Simulation summary

Calculations on the reaction Zn* + 2 F* + SiH4(g) → Zn vacancy + ZnHF(g) + SiH3F(g) at a top Zn atom (originally bonded to 5 F) on ZnF2(110) (1.65 nm² cell) with ωB97M-V//r2SCAN+rVV10 (remark: r2SCAN+rVV10 missed its lab check on which materials etch) yield an overall reaction energy per atom removed of 2.93 eV.